tetragonal Nb4CrN5 (niobium chromium nitride) (space group I4/mmm), (001) face, 11.0 Å film by vdW-DF-cx (remark: not the ground state) → magnetic moment per atom 0.30 μ_B/atom
wurtzite zinc monosulfide (10-10) surface (space group P63mc), 6.7 Å film by DFT-PBEsol → CBM depth below vacuum 3.79 eV; vs experiment: ZnS (cubic, F-43m): electron affinity 3.9 eV (298 K)
monoclinic intermetallic Be4CuAl (space group Cm), under -4.5% of biaxial strain in the (110) plane by DFT-PBE → lattice parameter a 7.356 Å, unit-cell parameter b 4.142 Å, lattice constant c 4.450 Å
Sn2ZrPtS4Se4, point defect V_Sn^0 in a sheet, 36-atom cell, from the pure elements by DFT-PBE (remark: doubtful: it includes the strain energy of another functional's geometry) → formation energy 2.68 eV
hexagonal Hf3As2S3 (10-10) surface (space group P-62m), 6.2 Å film by MACE-MPA-0 (machine-learned potential) → surface energy γ 1.54 J/m2
monoclinic intermetallic Nb3Co8 (100) surface (space group C2/m), 12.0 Å film by DFT-PBE → magnetic moment per atom 0.51 μ_B/atom
Al4Sb3As (space group P-43m) by MACE-MPA-0 (machine-learned potential) → longitudinal acoustic velocity (polycrystalline average) 4.747 km/s, shear sound speed (polycrystalline) 2.568 km/s, ΘD (elastic) 280.6 K
trigonal niobium hemicarbide (10-10) surface (space group P-3m1), 10.9 Å film by DFT-PBE → mean nearest-neighbour distance 2.158 Å, slab thickness between the outermost nuclei 9.454 Å, shortest interatomic distance 2.100 Å
rhombohedral ordered In0.5Ga0.5S (space group R3m), point defect Sn_Ga, 1 in 7 by PBE+D3 → energy of substitution 1.50 eV
hexagonal hafnium(III) nitride (space group P63/mmc) by DFT-PBEsol (remark: doubtful) → average electron speed at the Fermi level 5.330 10⁵ m/s
B1 zinc monoxide (001) surface, 4.3 Å film by rSCAN → ionization potential (IP) 5.43 eV; vs experiment: ZnO (P63mc): ionisation energy 7.47 eV (valence band maximum relative to vacuum)
Ta2N (space group P-3m1), O substituting for N, 1 in 9 by DFT-PBEsol → energy of substitution -0.02 eV
CaF2-type nickel disilicide by DFT-PBE (remark: doubtful: it includes the strain energy of another functional's geometry) → heat of formation -0.31 eV/atom; vs experiment: formation enthalpy -86.5 kJ/mol (298 K)
orthorhombic silver orthothiophosphate (100) surface (space group Pmn21), 7.5 Å film by DFT-PBEsol → CBM depth below vacuum 3.62 eV
tetragonal Cr3P (chromium phosphide) (space group I-4) by PW91 (remark: doubtful) → density of electronic states g(E) within roughly 0.4 eV on either side of the Fermi level 1.025 states/eV per atom
cubic intermetallic VPt3 (space group Pm-3m), point defect Fe_V, 1 in 8 by MACE-MPA-0 (machine-learned potential) → energy of substitution 0.67 eV
hafnium metal, slab cut parallel to the (11-20) plane, about 10 Å thick, with Nb for the outermost Hf by DFT-PBEsol → density of electronic states g(E) within roughly 0.2 eV on either side of the Fermi level 1.762 states/eV per atom
tetragonal BaSrS3 (barium strontium sulfide) (space group I41md) by PBEsol+D3(BJ) → heat of formation -1.98 eV/atom
tetragonal intermetallic W4Ag (space group I4/mmm) by DFT-PBEsol → density of electronic states g(E) within roughly 0.2 eV on either side of the Fermi level 0.891 states/eV per atom, modulus of rigidity (Hill average) 82.76 GPa, VRH-averaged elastic modulus E 223.8 GPa, second-order elastic constant C11 332.6 GPa, second-order elastic constant C12 243.6 GPa, second-order elastic constant C13 210.4 GPa
trigonal CuZnS2 (copper zinc sulfide) (space group P3m1), point defect Li_i^0, under +2% of biaxial strain in the (0001) plane, 36-atom cell by DFT-PBE → density of electronic states g(E) within roughly 0.4 eV on either side of the Fermi level 0.452 states/eV per atom
cubic ordered Hf0.75Ti0.25N (space group Pm-3m) by DFT-PBE → density of electronic states g(E) within roughly 0.4 eV on either side of the Fermi level 0.377 states/eV per atom
hexagonal MgZn2O3 (magnesium zinc oxide) (space group P63mc), point defect V_Zn^0 (site 1 of 2), 48-atom cell, from the pure elements by DFT-r2SCAN → formation energy 6.17 eV
orthorhombic WIrO4 (tungsten iridium oxide) (space group Cmmm) by PET-MAD-S 1.6 (machine-learned potential) (remark: without LO-TO splitting) → maximum zone-center phonon frequency (no LO-TO splitting) 730 cm⁻¹
orthorhombic HfSnS4 (hafnium tin sulfide) (space group Imma), point defect Al_Sn, 1 in 4 by DFT-PBE → calculated widest DOS gap near the Fermi level EF 0.339 eV, calculated E_gap (HOMO-LUMO) 0.000 eV